First-principles data

crystal & space group & system & method & remark & result \\
\hline
chalcopyrite zinc germanium nitride & - & biaxially strained by +1% in the (001) plane & PBEsol & - & E$_{strained}$ − E$_{unstrained}$ 1.355 meV/atom; average of the two in-plane principal stresses (tension taken as positive) 2.234 GPa \\
BaSiP$_{2}$O$_{8}$ & C2/m & ε = -3% along [010], all other strain components zero & r2SCAN & - & E$_{strained}$ − E$_{unstrained}$ 11.50 meV/atom; uniaxial normal stress (compression negative) -10.09 GPa \\
strontium pyrotantalate & Cmcm & shear strain of +3.38% between the [100] and [001] directions & r2SCAN & - & E$_{strained}$ − E$_{unstrained}$ 5.308 meV/atom; tangential stress 3.591 GPa \\
Ba$_{2}$MgCd$_{3}$Ge$_{4}$ & C222 & biaxially strained by +0.5% in the (001) plane & PBEsol & - & E$_{strained}$ − E$_{unstrained}$ 0.408 meV/atom; average of the two in-plane principal stresses (tension taken as positive) 0.431 GPa \\
ordered Mg$_{0.75}$Zn$_{0.25}$O & C2/m & biaxially strained by -1.5% in the (100) plane & r2SCAN & - & E$_{strained}$ − E$_{unstrained}$ 5.817 meV/atom; average of the two in-plane principal stresses (tension taken as positive) -6.519 GPa \\
SrW$_{2}$O$_{6}$ & C2/m & (001) in-plane biaxial strain of -1.5%, no out-of-plane cell relaxation & PBEsol & doubtful: two programs disagree under PBEsol & E$_{strained}$ − E$_{unstrained}$ 6.873 meV/atom \\
YbCo$_{2}$ & Fd-3m & biaxially strained by +3% in the (001) plane & SevenNet-0 (machine-learned potential) & - & E$_{strained}$ − E$_{unstrained}$ 2.050 meV/atom; average of the two in-plane principal stresses (tension taken as positive) 0.930 GPa \\
Zr$_{3}$SSe$_{5}$ & P3m1 & biaxially strained by +1% in the (0001) plane & GFN1-xTB (tight binding) & doubtful: it relaxed to a cell whose proportions differ from the given one's by over 8% & E$_{strained}$ − E$_{unstrained}$ 1.445 meV/atom; average of the two in-plane principal stresses (tension taken as positive) 0.953 GPa \\